DFT results

With PBE0, we obtain for Cd4Se3Te (Pmm2) a calculated energy band gap of 1.78 eV. Calculations on VSe (Cmcm, No. 63) with DFT (PBEsol) yield an a-axis length of 3.785 Å, a lattice parameter b of 5.970 Å, a c lattice constant of 5.942 Å, a D_calc of 6.426 g/cm³, an average nearest-neighbor distance of 2.555 Å and a shortest V–neighbor distance in the first coordination shell of 2.555 Å. Calculations on RuRh (C2/m, No. 12) with DFT (PBEsol) yield a mean density of states in a window of roughly ±0.2 eV centred on EF of 1.131 states/eV per atom, a mean Fermi speed of 5.121 10⁵ m/s, a Drude plasma energy ħω_p averaged over directions of 8.695 eV and a mean ρ0 × λ over crystal directions of 4.080 10⁻¹⁶ Ω m². With PBE+D3(BJ), we obtain for KNaLi2Se2 (P4mm, No. 99) a cell volume per atom of 21.4 Å³ per atom.